With LAK on r²SCAN geometries, we obtain for a Zn atom (bonded to 3 O and 1 H; to 4 O without the defect; 1.88 Å from the defect) at an O vacancy holding two H (charge 0; as two H on metals; the missing O was bonded to 2 In, 1 Ga and 1 Zn; nearest metals In at 2.0 Å, Ga at 2.3 Å, In at 2.5 Å, Zn at 2.5 Å and Zn at 3.4 Å) in low-density a-InGaZnO4 (ρ = 4.75 g/cm³) (remark: such values missed their lab check; a learned potential made the glass) a ⁶⁷Zn C_Q of 31.3 MHz.
Calculations on N at an interstitial site in quartz (silicon dioxide) [P3221] (charge 0, spin 1/2, about C1 symmetry, nucleus: Si with 4 O at 1.61 Å, 4.23 Å from the atom with the most spin) with r²SCAN on HSE06 geometries yield a N↑ − N↓ in the atom's Voronoi cell of 0.000 electrons.